{"compound": "ZrO2 in the polar orthorhombic Pca2_1 phase", "system": "(001) film at +1% biaxial strain, uniform polarization reversal with the polar and spacer layers swapping roles", "method": "LDA", "remark": "the same calculation in r2SCAN+rVV10 missed its lab check; real films switch at far lower fields", "homogeneous-switching coercive field from the path's steepest slope, forward [MV/cm]": 11.1, "intrinsic coercive field from the maximum slope of the switching path, backward [MV/cm]": 10.9}
{"compound": "sublimation Al2(NHtBu)2(NMe2)4(s) → Al2(NHtBu)2(NMe2)4(g)", "system": "molecular crystal, space group P21/c, 2 formula units per primitive cell", "method": "PBE0-D4//rev-vdW-DF2", "remark": "the same calculation in rev-vdW-DF2 missed its lab check on differences between like compounds", "static energy of sublimation ΔE_sub, phonons and molecular vibrations excluded [kJ/mol]": 107.4, "enthalpy of sublimation at 298 K, estimated as the static sublimation energy minus 2RT [kJ/mol]": 102.4, "D4 term of the sublimation energy excluding zero-point and thermal effects [kJ/mol]": 127.3}